* single Cu atom adsorbed at an A-type, square-microfaceted step of Ru(0001): r2SCAN+rVV10 (remark: this method missed its lab check on metal adatoms; the slab's magnetism may be an artefact) adsorption energy at the step's foot, from the free atom (negative if bound) -4.418 eV
* Cu monomer at a B step, the kind with triangular microfacets, on Cu(111): RPBE (remark: the same calculation in r2SCAN+rVV10 missed its lab check on metal adatoms) adsorption energy at the step's foot, from the free atom (negative if bound) -2.826 eV
* a single Au adatom at an A step (with a square microfacet) of Al(111): RPBE (remark: the same calculation in r2SCAN+rVV10 missed its lab check on metal adatoms) adsorption energy at the step's foot, from the free atom (negative if bound) -3.414 eV
* one adsorbed Rh atom at an A-type step (square, {100}-like step face) on Rh(111): DFT-PBEsol (remark: the same calculation in r2SCAN+rVV10 missed its lab check on metal adatoms) adsorption energy at the step's foot, from the free atom (negative if bound) -6.285 eV
* a single W adatom at an A step (with a square microfacet) of Pt(111): DFT-PBEsol (remark: the same calculation in r2SCAN+rVV10 missed its lab check on metal adatoms; the adatom is metastable, as it's lower once it enters or rearranges the surface) adsorption energy at the step's foot, from the free atom (negative if bound) -8.642 eV
* single Ir adatom at an A-type step on Ir(111) with Zn in every other edge site: DFT-PBEsol (remark: the same calculation in r2SCAN+rVV10 missed its lab check on metal adatoms; the adatom is metastable, as it's lower once it enters or rearranges the surface; the added element's arrangement is assumed) adsorption energy at the step's foot, from the free atom (negative if bound) -7.677 eV
* isolated Mo adatom at an Al-alloyed close-packed step edge on Mo(110) (Al in alternate edge sites): r2SCAN+rVV10 (remark: this method missed its lab check on metal adatoms; the adatom is metastable, as it's lower once it enters or rearranges the surface; the slab's magnetism may be an artefact; the added element's arrangement is assumed) adsorption energy at the step's foot, from the free atom (negative if bound) -5.408 eV
* Cu/W(110), single adatom at a close-packed step: r2SCAN+rVV10 (remark: this method missed its lab check on metal adatoms; the slab's magnetism may be an artefact) adsorption energy at the step's foot, from the free atom (negative if bound) -4.429 eV
* one adsorbed Au atom at an A-type step (square, {100}-like step face) on Au(111): r2SCAN+rVV10 (remark: this method missed its lab check on metal adatoms) adsorption energy at the step's foot, from the free atom (negative if bound) -3.627 eV